| Compound | Space group | System | Method | Cell volume per atom [Å³ per atom] |
|---|---|---|---|---|
| half-Heusler TiPtGe | F-43m | +0.75% uniaxial strain along [110] | PBEsol | 17.3 |
| Mg2LaInSi | I4mm | - | r2SCAN | 24.0 |